First-principles data

Al3GaAs4 (space group P-43m), +4.5% biaxial strain in the (111) plane, other dimensions held by SevenNet-l3i5 (machine-learned potential) => strain energy 41.85 meV atom⁻¹, mean in-plane stress (negative in compression) 5.692 GPa
VO2 (space group I4/m), at 5 GPa by DFT-PBEsol => net spin moment 0.3 μ_B/atom
ordered Hf0.75Zr0.25N (space group C2/m, monoclinic) by MACE-MPA-0 (machine-learned potential) (remark: without LO-TO splitting) => highest-frequency Γ mode without LO–TO splitting 471 cm^-1
ordered NiGe0.25Si0.75 (space group R3, rhombohedral) by PET-OMat-S (machine-learned potential) => arithmetic mean of the Voigt and Reuss shear moduli 34.97 GPa, Young's modulus (Voigt–Reuss–Hill average) 97.90 GPa, stiffness matrix element C11 231.2 GPa, stiffness matrix element C12 130.7 GPa, stiffness matrix element C13 135.8 GPa, stiffness matrix element C33 202.0 GPa